Task: estimate the r2SCAN+rVV10 result for Rb₂Cr₂TiTe₆ (No. 12).
Answer: on-site magnetic moment m_Cr 3.15 μ_B and on-site magnetic moment m_Ti 0.17 μ_B

Q: What does r2SCAN+U give for Rb₃Ni₂PaO₆ (No. 12)?
A: The on-site magnetic moment m_Ni is 1.71 μ_B.

Task: estimate the DFT (r2SCAN) result for YSc₃Fe (No. 221).
Answer: on-site magnetic moment m_Y 0.12 μ_B, on-site magnetic moment m_Sc 0.14 μ_B and on-site magnetic moment m_Fe -1.00 μ_B

Task: estimate the DFT (r2SCAN) result for pyrite-type IrO₂.
Answer: on-site magnetic moment m_Ir 0.28 μ_B and on-site magnetic moment m_O 0.12 μ_B

Q: What does r2SCAN+rVV10 give for Ba₂Sc₂Sb₂S (No. 139)?
A: The on-site magnetic moment m_Ba is 0.05 μ_B and the on-site magnetic moment m_Sc is 0.19 μ_B.

Task: estimate the r2SCAN+rVV10 result for Na₃Mn₂CrTe₆ (No. 12).
Answer: on-site magnetic moment m_Mn 4.16 μ_B and on-site magnetic moment m_Cr 3.19 μ_B

Task: estimate the DFT (r2SCAN) result for CoAuSn₄ (No. 123).
Answer: on-site magnetic moment m_Co 0.66 μ_B

Task: estimate the r2SCAN+rVV10 result for Fr₂NaAmCl₆ (No. 225).
Answer: on-site magnetic moment m_Am 5.71 μ_B

Task: estimate the DFT (r2SCAN) result for Ag₃TcI₂F₆ (No. 2).
Answer: on-site magnetic moment m_Tc 1.44 μ_B

Task: estimate the DFT (r2SCAN) result for Cu₂MnSbS₄ (No. 121).
Answer: on-site magnetic moment m_Cu -0.04 μ_B, on-site magnetic moment m_Mn 4.00 μ_B and on-site magnetic moment m_S -0.07 μ_B

Q: What does r2SCAN+rVV10 give for ordered VTe₁.₅Se₀.₅ (No. 12)?
A: The on-site magnetic moment m_Se is -0.12 μ_B.

Task: estimate the DFT (r2SCAN) result for MnPt₁₂In₃ (No. 123).
Answer: on-site magnetic moment m_Mn 4.07 μ_B

Task: estimate the DFT (r2SCAN) result for ZrPdAl (No. 62).
Answer: on-site magnetic moment m_Zr 0.26 μ_B and on-site magnetic moment m_Pd 0.08 μ_B

Task: estimate the DFT (r2SCAN) result for Cr₄USe₈ (No. 166).
Answer: on-site magnetic moment m_U 2.15 μ_B

Task: estimate the r2SCAN+rVV10 result for CsCrUS4 (P-1).
Answer: on-site magnetic moment m_Cr 2.52 μ_B and on-site magnetic moment m_U 2.00 μ_B

Q: What does DFT (r2SCAN) give for Ti3Ta2Co2 (C2/m)?
A: The on-site magnetic moment m_Co is 0.55 μ_B.